Computed values

Q: What does r2SCAN meta-GGA give for BaCuSi (Immm)?
A: The net magnetic moment μ is 0.00 μ_B/atom.

Task: estimate the r2SCAN meta-GGA result for the (110) surface of Ba3BiN (Pm-3m).
Answer: E_vac − E_VBM 1.58 eV

Q: What does r²SCAN+rVV10 give for SrCdZn3Se5 (P213)?
A: The G is 23 GPa and the E-modulus is 59 GPa.

Q: What does r²SCAN, quasi-harmonic to first order give for Co2Nb2NiSi3Ti (Pnma)?
A: The average linear CTE at 300 K (r2SCAN) is 7.2 ×10⁻⁶ K⁻¹, the average linear thermal expansion coefficient from 300 to 1000 K calculated with r2SCAN is 8.0 ×10⁻⁶ K⁻¹, the Grüneisen γ (300 K, r²SCAN) is 1.67 and the αV BT (300 K, r²SCAN) is 4.58 MPa/K.

Task: estimate the r2SCAN meta-GGA result for Al2Ge2SrTe3Y2 (R3m).
Answer: net magnetic moment μ 0.00 μ_B/atom

Q: What does r2SCAN meta-GGA give for Ni5Zr (P6_3mc)?
A: The K0 is 196 GPa.

Q: What does r2SCAN meta-GGA give for AlF15Rh2Y2 (R-3c)?
A: The calculated density is 4.28 g/cc, the E_hull (compound itself excluded from the hull) is 49 meV per atom and the cohesive energy Ec is 5.04 eV/atom.

Q: What does r²SCAN+rVV10 give for Ca4Be3(SeO4)F12 (P-4m2)?
A: The formation energy from the elements is -3.41 eV/atom.

Task: estimate the r2SCAN meta-GGA result for Li15MnO8 (Pmm2).
Answer: formation energy from the elements -1.77 eV/atom

Q: What does r²SCAN+U give for Ni16MnSi7O32 (P-42m)?
A: The cell volume per atom is 9.4 A^3/atom.

Task: estimate the r2SCAN meta-GGA result for GaOZr3 (Cmcm).
Answer: cell volume per atom 16.9 A^3/atom

Q: What does r²SCAN+rVV10 give for Cs6TaO4 (C2221)?
A: The calculated density is 3.44 g/cc, the E_hull (compound itself excluded from the hull) is 82 meV per atom, the cohesive energy Ec is 3.94 eV/atom and the DOS(EF) is 0.29 per eV per atom.

Q: What does r2SCAN meta-GGA give for O2Ti-II (111)?
A: The γ_surf is 1.05 J/m².
Measurements on O2Ti (rutile, P42/mnm) find a mean surface energy of 2.2 J/m² (surface enthalpy).

Q: What does r2SCAN meta-GGA give for PdY2 (110) (Fd-3m) (remark: perhaps lowered by a distortion)?
A: The γ_surf is 1.09 J/m².

Q: What does r²SCAN+rVV10 give for B2LaOs2 (P6_222)?
A: The cell volume per atom is 15.3 A^3/atom.

Q: What does r²SCAN+rVV10 give for Al2CsRbTe4 (C2/c)?
A: The G is 9 GPa and the E-modulus is 23 GPa.